Computed values

Crystal; Space group; System; expt.; Functional; Remark; Result
hexagonal tantalum diboride; -; -; -; DFT (PBE); -; "DOS within ~0.2 eV of EF 0.338 states/eV per atom; mean Fermi velocity ⟨vF⟩ 8.604 10⁵ m/s; intraband plasma frequency ωp (isotropic average) 8.994 eV; unscreened plasma energy in the basal plane 8.922 eV; Drude ħω_p (c-axis component) 9.136 eV; orientation-averaged ρλ product 5.850 10⁻¹⁶ Ω m²"
B2 ScAl; No. 221; -; -; r2SCAN meta-GGA; -; "DOS within ~0.2 eV of EF 0.370 states/eV per atom; mean Fermi velocity ⟨vF⟩ 5.032 10⁵ m/s; G_Hill 46.37 GPa; Hill-averaged Young's modulus 117.0 GPa; C11 99.58 GPa; C12 72.68 GPa"
ordered NbS0.5Se0.5Te; No. 156; -; -; DFT-LDA; -; DOS within ~0.2 eV of EF 1.157 states/eV per atom
CoFe; No. 187; -; -; DFT (PBEsol); doubtful; "DOS within ~0.2 eV of EF 1.739 states/eV per atom; mean Fermi velocity ⟨vF⟩ 2.544 10⁵ m/s"
CdSiF6; P4/mmm; -; -; DFT (PBEsol); -; DOS within ~0.2 eV of EF 0.086 states/eV per atom
indium; No. 220; -3% isotropic strain within the (001) plane; -; r²SCAN+D3(BJ); -; DOS within ~0.2 eV of EF 0.465 states/eV per atom
TaWAs2; No. 25; -; -; r2SCAN meta-GGA; -; "DOS within ~0.2 eV of EF 0.383 states/eV per atom; mean Fermi velocity ⟨vF⟩ 4.570 10⁵ m/s"
perovskite strontium cobaltite; -; -1% isotropic strain within the (001) plane; unstrained SrCoO3 (cubic perovskite, Pm-3m): ordered moment = 2.1 μB (polycrystal, for Co, electrochemical synthesis); rSCAN; -; "DOS within ~0.2 eV of EF 0.600 states/eV per atom; spin polarisation of the electronic states near the Fermi level -70.27 %; largest local magnetic moment (spin contribution) 2.121 μ_B; strain energy 0.317 meV/atom; direction-averaged in-plane stress σip (positive for tension) -1.465 GPa"
SnSeTe; No. 156; -; -; rev-vdW-DF2; doubtful: it relaxed to a cell whose proportions differ from the given one's by over 8%; "DOS within ~0.2 eV of EF 0.555 states/eV per atom; mean Fermi velocity ⟨vF⟩ 7.140 10⁵ m/s"
WHfS2Te2; No. 187; -3% isotropic strain within the (0001) plane; -; revPBE; -; DOS within ~0.2 eV of EF 0.554 states/eV per atom
Zn3Bi; No. 139; -; -; AM05; -; "DOS within ~0.2 eV of EF 0.288 states/eV per atom; mean Fermi velocity ⟨vF⟩ 13.81 10⁵ m/s"
ordered Ta0.5Nb0.5Co3; No. 123; -2.4% isotropic strain within the (100) plane; -; DFT-LDA; -; "DOS within ~0.2 eV of EF 1.000 states/eV per atom; strain energy 18.75 meV/atom; direction-averaged in-plane stress σip (positive for tension) -11.62 GPa"